cubic GaAs, Ga(As)–Li(i) center, charge 0, Cs but nearly C3v symmetry, local vibrational mode: the 2nd highest of 4 / r2SCAN (remark: a nearby empty level may soften the modes too much) / harmonic wavenumber ν̃ 365 cm-1 / harmonic wavenumber for a supercell of 64 lattice sites with single-k-point sampling 356 cm-1 / vibrational frequency in the harmonic approximation with lithium-6 rather than lithium-7 in the defect centre 390 cm-1